Simulation summary

* Bi4Se3S3 (space group No. 26): r²SCAN+D4 energy of formation -0.43 eV/atom